DFT results

crystal & space group & case & method & remark & result \\
\hline
KTlCl2 & R3m & - & SevenNet-l3i5 (machine-learned potential) & without LO-TO splitting & highest optical phonon frequency at Γ 151 cm⁻¹ \\
Al1 Co2 Mn1 & Fm$\bar{3}$m & - & BEEF-vdW & - & average DOS within approximately ±0.4 eV of the Fermi level 0.734 states/eV per atom; spin polarisation in the vicinity of the Fermi level 57.85 %; highest spin magnetic moment among all atomic sites 2.675 μ_B \\
B1 Pd6 Zn2 & Fm$\bar{3}$m & - & DFT (PBEsol) & - & lowest zone-centre optic mode frequency (negative when imaginary) -48.75 cm⁻¹ \\
La3Ni3Ge2 & - & (001) film, about 8 Å thick (on the ordered crystal's own axes), with Y for the outermost La & r2SCAN meta-GGA & - & average DOS within approximately ±0.2 eV of the Fermi level 1.081 states/eV per atom \\
Al2 Se2 Te1 & I4$_1$md & - & r2SCAN meta-GGA & - & bulk modulus K 27 GPa \\
τ-MnAl & - & Cd-for-Al substitution, 1 in every 16 substituted & r2SCAN+rVV10 & doubtful & total spin magnetic moment of the cell 45.3 μ_B \\
ordered Hf$_{0.4}$Zr$_{0.6}$S$_{1.4}$Se$_{0.6}$ & Cm & 2D sheet, layer count 1 & rev-vdW-DF2 & doubtful: it includes the strain energy of another functional's geometry & ΔH$_f$ -1.6 eV atom⁻¹ \\
Co1 Ir1 O6 Sr1 & P312 & - & DFT-LDA & doubtful: it includes the strain energy of another functional's geometry & ΔH$_f$ -1.7 eV atom⁻¹ \\
Mg2 Ni1 O4 Zn1 & Pm & - & DFT (PBEsol) & - & mean atomic volume 12 Å³/atom \\
Au3TaSe2S2 & Cmm2 & - & WC & doubtful: it includes the strain energy of another functional's geometry & mixing enthalpy with respect to P$\bar{4}$3m Au$_3$TaSe$_4$ and P$\bar{4}$3m Au$_3$TaS$_4$ -4.413 meV atom⁻¹ \\
LaTi2Ga4 & - & (100) film, about 14 Å thick (on the ordered crystal's own axes), with In for the outermost Ga & HISS & - & workfunction 4.3 eV \\
YPt3P & I4mm & (100) surface, 4.0 Å film & r2SCAN meta-GGA & - & average DOS within approximately ±0.2 eV of the Fermi level 0.416 states/eV per atom \\